Simulation summary

With r²SCAN+rVV10, we obtain for the Wulff shape of tetragonal (P42/nmc) ZrO2 (indexed on the primitive cell, bare, built from the faces (001), (100), (101), (110), (112)) (remark: not checked against measurements) an area share of the (101) faces of 78 %, an area share of the (001) faces of 8 %, an area share of the (110) faces of 5 %, an area share of the (100) faces of 8 % and an area share of the (112) faces of 0.0 %.